First-principles data

Task: estimate the LAK on r²SCAN geometries result for an O atom (bonded to 1 In, 2 Ga and 1 Zn; 3.15 Å from the defect) at interstitial H (charge -1; as H on metal; nearest metals Ga at 1.6 Å, Zn at 2.5 Å, Zn at 2.8 Å, Ga at 3.1 Å and Ga at 3.2 Å) in a-InGaZnO4 (cooling rate 270 K/ps) (remark: such values missed their lab check; a learned potential made the glass; usually not the lowest form at this charge; the sign means little, as η is near 1).
Answer: ¹⁷O C_Q -1.03 MHz